DFT results

According to r2SCAN, Pt (Fm-3m) (in tension along [100], other stresses relaxed) (remark: a lower, probably false magnetic state was set aside; past the first instability in r2SCAN) has a spacing of the Pt-Pt neighbours stretched most by the load at 22.5% strain in tension of 3.046 Å, a spacing of the Pt-Pt neighbours stretched most by the load at 25% strain in tension of 3.080 Å, a spacing of the Pt-Pt neighbours stretched most by the load at 27.5% strain in tension of 3.116 Å, a spacing of the Pt-Pt neighbours stretched most by the load at 30% strain in tension of 3.153 Å, a spacing of the Pt-Pt neighbours stretched most by the load at 32.5% strain in tension of 3.190 Å and a spacing of the Pt-Pt neighbours stretched most by the load at 35% strain in tension of 3.227 Å.